Computed values

gas-phase dissociation Si(nBu)Cl3 → Si(nBu)Cl2 + Cl / B2GP-PLYP-D3(BJ)//ωB97X-D3(BJ) (remark: not checked against measurements) / dissociation energy at 0 K 4.74 eV
clean p(2×2)-reconstructed Si(100) surface with asymmetric dimers, reaction SiH3Me → SiCH5* + H* (SiH3Me = methylsilane), 1.18 nm² periodic slab model / r2SCAN+rVV10 (remark: not checked against measurements) / adsorbed-product state energy with respect to the isolated reactants -2.14 eV
clean (010) face of orthorhombic NiSi (Pnma, shortest axis b), surface Si atom (bonded to 4 Ni and Si, and to S of the adsorbate; level with the adsorbate-free surface's top heavy atom) beside intact adsorbed COS, coverage = 0.89/nm2 / RPBE ΔSCF on r2SCAN+rVV10 geometries (remark: its lab check passed, but had no case like this; the thin slab distorts; the surface is metastable, as it has a lower form) / Si 2p3/2 core-level binding energy (CLBE, Fermi-level reference, aligned to one measured peak) 99.60 eV / ΔBE(Si 2p3/2) vs. the substrate peak -0.08 eV
surface-hydroxylated m-HfO2(-111) (2.3 OH_t and 2.3 OH_br per nm²), surface Hf atom (bonded to 6 O, and to F of the adsorbate; 1.9 Å below the adsorbate-free surface's top heavy atom; one of 2 alike) beside intact adsorbed octafluorocyclobutane, coverage = 0.76/nm2 / HSE06 ΔSCF on r2SCAN+rVV10 geometries (remark: its lab check passed, but had no case like this; less sure for a transition metal in a compound) / ΔBE(Hf 4f7/2) vs. the substrate peak 0.22 eV
vapor-phase conversion of RhCl3 into RhHCl3I via HI oxidative addition / PBE0-D3(BJ) on a saddle from the learned potential OrbMol-v2 (remark: not checked against measurements; DFT didn't confirm this saddle; a ground state's spin is unsure) / transition-state electronic energy relative to the separated reactants (triplet path) -21.7 kJ/mol
gas-phase reaction Si(allyl)Me3 → SiMe3 + allyl / PBE0-D3(BJ) / minimum Si-C distance to the leaving ligand in the reactant 1.896 Å / longest silicon-carbon distance to the departing ligand in the reactant 3.737 Å / cumulative Wiberg-Mayer bond order of the leaving ligand to the remaining fragment 0.87 / relaxed force constant of the bond that breaks 257 N/m / q_Bader(LG), reactant (LG = leaving group) -0.71 e / D_e (frozen fragment geometries) 379 kJ/mol
the reaction BF* → B* + F* on W(110) / r2SCAN+rVV10//rev-vdW-DF2 (remark: the same calculation in rev-vdW-DF2 missed its lab check) / E_a from the adsorbed reactant 1.39 eV
dehydrated amorphous SiO2 with strained, exposed Si sites and 1.4 free OH/nm², surface Si atom (bonded to 3 O, and to F of the adsorbate; 1.5 Å below the adsorbate-free surface's top heavy atom) beside reacted BF3 (split into BF2 (on O) and F (on Si)), coverage = 0.69/nm2 / r2SCAN+rVV10 (remark: one small patch, and a learned potential made the glass; the surface is metastable, as it has a lower form; other products may be lower) / length of the shortest silicon–oxygen bond 1.61 Å / largest bond length d(Si–O) 1.62 Å / r(Si_surf–F_ads) 1.58 Å
SrAu5 (P6/mmm, No. 191), geometry optimized at the r²SCAN level / DFT-HSE06 / average carrier speed at the Fermi level 11.4 ×10⁵ m/s
amorphous TiO2 with 4.1 OH/nm², reaction BuSH → SBu* + H* (by S-H scission; BuSH = butanethiol), 1.46 nm² periodic slab model / r2SCAN+rVV10 (remark: one patch of a glass that a learned potential made) / d_TS(H–O) of the bond formed in the reaction 1.17 Å / d_TS(S–Ti) of the bond formed in the reaction 2.51 Å / d_TS(S–H) of the bond cleaved in the reaction 1.67 Å / TS imaginary frequency (lower bound) 306 1/cm
acetic acid adsorbed on bare cubic TaN(100), distorted, adsorbed without dissociation, 0.65/nm² / r2SCAN+rVV10 (remark: this method missed its lab check; the thin slab distorts; the surface is metastable, as it has a lower form; at best metastable, as a reacted form is lower in r2SCAN+rVV10) / energy of adsorption, negative when adsorption is favorable -2.01 eV
step in which adsorbed CH3N(C)CH2CCH2 and adsorbed O react to give adsorbed CH3N(C)CH2CCH and adsorbed OH on Ni(111) / rev-vdW-DF2 (remark: this method missed its lab check) / E_TS − E_IS, with the reactants adsorbed separately as the initial state 0.90 eV
pristine TiN(100), inhibitor layer of 1,2,4-triazole (bound by triazole → C2H2N3* + ½ H2), surface cell area 1.78 nm², 0.6 molecules nm⁻² / r2SCAN+rVV10 / fraction of surface area covered by the molecules' vdW spheres 0.10 / largest gap diameter 12.7 Å / ⟨z_top⟩ of the adsorbed molecules relative to the surface 4.2 Å
gaseous FeCp(OH), name: (cyclopentadienyl)(hydroxo)iron / ωB97X-D3(BJ) / Hirshfeld charge on Fe 0.40 e / cyclopentadienyl Hirshfeld charge q(Cp) -0.11 e / hydroxo ligand Hirshfeld charge q(OH) -0.29 e / Hirshfeld spin population on the Fe atom 3.57 / Hirshfeld spin population on the Cp ligand 0.25 / OH ligand Hirshfeld spin population 0.18
gas-phase ligand exchange Cu(dmap)2 + AlH3 → CuH(dmap) + AlH2(dmap), dmap: 1-dimethylamino-2-propoxide / transition-state theory with Eckart tunneling on ωB97M-V//ωB97X-D3(BJ) (remark: not checked against measurements; in ωB97M-V at 300 °C it's limited by collisions, so only an upper bound; overstated, as the saddle lies below the reactants; the pair may be trapped as a complex) / log10 k at 100 °C (high-pressure limit, k in cm³ molecule⁻¹ s⁻¹) -9.4 / log10 k at 200 °C (high-pressure limit, k in cm³ molecule⁻¹ s⁻¹) -9.3 / log10 k at 300 °C (high-pressure limit, k in cm³ molecule⁻¹ s⁻¹) -9.3 / log10 k at 400 °C (high-pressure limit, k in cm³ molecule⁻¹ s⁻¹) -9.2
interstitial O atom in the vicinity of the a-Al2O3/a-InGaZn4O7 interface, z = 5.4 Å into a-Al2O3 (z = 0 at interface 2), nearest bonded atoms 1 O at q = +2 and 4 Al at q = -2 / HISS (remark: one site in one model; one charge is only metastable; the glass itself may hold the carrier; the defect moves or rebonds away from this site; its depth differs with its charge; the same calculation in HSE06 missed its lab check) / ε(0/-1) − E_VBM, a-InGaZn4O7 3.47 eV
face-centered cubic Au, Cd_Au defect / DFT-PBEsol (remark: this method missed its lab check) / change in defect formation energy at -1.5% volumetric strain under hydrostatic deformation 30 meV / change in defect formation energy at +1.5% volumetric strain under hydrostatic deformation -30 meV / ΔE_f at -2% biaxial strain in the (111) plane 17 meV / ΔE_f at +2% biaxial strain in the (111) plane -32 meV / strain-induced shift in formation energy, uniaxial stress along [100], ε = -1% -1 meV / strain-induced shift in formation energy, uniaxial stress along [100], ε = +1% -3 meV
Ga2O3 in the amorphous phase, O atom (bonded to 3 Ga; 2.69 Å from the defect) at interstitial H (charge -1; as a hydroxyl; nearest metals Ga at 2.4 Å, Ga at 2.4 Å, Ga at 2.8 Å, Ga at 3.0 Å and Ga at 3.3 Å) / LAK on r2SCAN geometries (remark: such values missed their lab check; a learned potential made the glass; metals trap two of the electrons, and in HSE06 such forms are almost never as stable as charge +1; includes a lasting rearrangement of the glass) / oxygen-17 quadrupolar coupling C_Q 5.43 MHz
bare AlN(10-10), Mo atom (bonded to 2 O and 2 Cl, and to N of the surface) of intact adsorbed MoO2Cl2, coverage 1.08 per nm² / r2SCAN ΔSCF on r2SCAN+rVV10 geometries (remark: its lab check passed, but had no case like this; partly dissociated, with a bond stretched by over 18%; its calibration, in a metal, may not carry over; at best metastable, as a reacted form is lower; less sure, as electrons probably drifted into a level that the hole pulls down; functionals disagree widely; less sure for a transition metal in a compound) / Mo 3d5/2 core-level binding energy (CLBE, from the surface's pre-adsorption vacuum level, aligned to one measured peak) 237.01 eV
C (Fd-3m), Na migration by the interstitial mechanism, path: the lowest for long-range travel, charge +1 / DFT-r2SCAN / E_m 2.03 eV
bixbyite In2O3, Fe_In defect, charge 0, spin 5/2, on the In site with 6 O at a mean 2.19 Å, about C2 symmetry, nucleus: In with 6 O at 2.13 to 2.24 Å, 3.83 Å from the atom with the most spin, mean of 2 alike / DD-PBE0 on HSE06 geometries (remark: the isotropic part lacks core polarization) / A_iso(¹¹⁵In) 4.30 MHz / axial component of the ¹¹⁵In hyperfine tensor, (A∥ − a_iso)/2 0.67 MHz
bare C54-TiSi2(001), surface Ti atom (bonded to 7 Si, and to F of the adsorbate; 0.1 Å above the adsorbate-free surface's top heavy atom) beside intact adsorbed MoF6, coverage 0.64 per nm² / r2SCAN ΔSCF on r2SCAN+rVV10 geometries (remark: its lab check passed, but had no case like this; the thin slab distorts; the surface is metastable, as it has a lower form; partly dissociated, with a bond stretched by over 18%; its calibration, in a metal, may not carry over; at best metastable, as a reacted form is lower; a bond of the surface opens) / Ti 2p3/2 core-level binding energy (CLBE, Fermi-level reference, aligned to one measured peak) 454.13 eV
low-density amorphous structure of InGaZnO4 at 5.24 grams per cubic centimetre, O atom (bonded to 2 In and 2 Zn; to 2 In and 1 Zn without the defect; 2.37 Å from the defect) at interstitial H (charge -1; as H on metal; nearest metals In at 1.8 Å, In at 1.9 Å, Zn at 2.6 Å, Ga at 2.8 Å and In at 3.4 Å) / LAK on r2SCAN geometries (remark: such values missed their lab check; a learned potential made the glass; usually not the lowest form at this charge; includes a lasting rearrangement of the glass) / oxygen-17 quadrupolar coupling C_Q -2.39 MHz
zinc-blende AlP (F-43m, No. 216), Ge_Al defect, q = +1, no scattering by free electrons or holes / HSE06 (partly with r2SCAN force constants) + T-matrix and Boltzmann transport (remark: the same calculation in r2SCAN missed its lab check on dopants that give free carriers; the defect's scattering is probably a little low) / defect concentration at which κ_latt(300 K) is 10% below its defect-free value 1.4e+19 cm⁻³ / defect concentration at which κ_latt(300 K) is 50% below its defect-free value 1.9e+20 cm⁻³
hydroxylated wurtzite ZnO(0001) (5.6 bridging OH/nm²), O atom (in C2H3O2; bonded to C, and to Zn of the surface; one of 2 alike) of reacted acetic acid (split into C2H3O2 (on Zn) and H (on O)), coverage = 0.92/nm2 / PBEsol ΔSCF on r2SCAN+rVV10 geometries (remark: not checked against measurements; the slab has an unscreened polarization field; other products may be lower) / O 1s CLS vs. C-bonded O in gas-phase AcOH -3.03 eV
reaction CHNH* → CNH* + H* on Si-terminated ZrSi2(021) (axes c < a < b) / harmonic transition-state theory on RPBE//rev-vdW-DF2 / log10 of the forward rate coefficient in s⁻¹ at 200 °C 1.6 / log10 of the forward rate coefficient in s⁻¹ at 300 °C 3.5 / log10 of the forward rate coefficient in s⁻¹ at 400 °C 4.9 / log10 of the reverse rate constant in s⁻¹ at 300 °C, per site at unit coverages 7.4
the aqueous cleavage of the Si-N bond of SiH-NH at a corner of the cage Si4(NH)6, whose other corners bear H (a cluster model of silicon nitride) by water (helped by H3PO4), 3 further explicit waters, etchant at 1 mol/L, associative path / LC-ωPBE-D3(BJ)/SMD//B3LYP-D4 (remark: this method missed its lab check; rough, as its top isn't a saddle; ωB97M-V's Si-N barriers are far below those from measured etch rates) / largest free energy barrier at 25 °C measured from the reactants or any preceding minimum 14.0 kJ/mol / log10 k (Eyring, per bond, k in s⁻¹, 25 °C, 1 M etchant) 10.3
amorphous In-Zn oxide (In:Zn = 1:2), O atom (bonded to 2 In and 2 Zn; 3.69 Å from the defect) at interstitial H (charge -1; as a hydroxyl; nearest metals Zn at 2.3 Å, Zn at 2.4 Å, Zn at 2.5 Å, In at 2.8 Å and Zn at 3.0 Å) / LAK on r2SCAN geometries (remark: such values missed their lab check; a learned potential made the glass; metals trap two of the electrons, and in HSE06 such forms are almost never as stable as charge +1) / oxygen-17 quadrupolar coupling C_Q -3.12 MHz
hcp Ca / RPBE (remark: not checked against measurements) / G/A (ballistic) across (0001) 0.449 ×10¹⁵ S/m² / G/A (ballistic) across (10-10) 0.362 ×10¹⁵ S/m² / G/A (ballistic) across (11-20) 0.369 ×10¹⁵ S/m² / G/A (ballistic) across (10-11) 0.403 ×10¹⁵ S/m² / average Sharvin conductance per unit area over all plane orientations 0.407 ×10¹⁵ S/m²
Zn segregated at the fcc Ir Σ5 (210)[001] symmetric tilt GB, number of solute atoms per unit GB area = 1.21 nm⁻² / DFT-PBEsol (remark: the same calculation in r2SCAN missed its lab check) / segregation energy at the most stable site, relative to the most stable site in bulk Ir (negative = bound) -0.44 eV
RP-phase Sr2TiO4 co-doped with 1 La at the Sr site and 1 Al at the Ti site per 4 f.u., lowest-energy configuration found, zero stress, space group Pmm2 / r2SCAN+rVV10 (remark: not checked against measurements) / O-projected weight of the valence band edge 0.95 / Ti character of the CBM 0.95
the aqueous reaction CH3C(O)OOH + Si(OH)(GeH3)(SiH3)2 → CH3COOH + Si(OH)(GeH3)(SiH3)(OSiH3), undissociated molecules at 1 mol/L in pure water, no explicit solvent / r2SCAN-D4/SMD//B3LYP-D4 (remark: checked against only a few measurements) / change in Gibbs energy on reaction at 25 °C -499.1 kJ/mol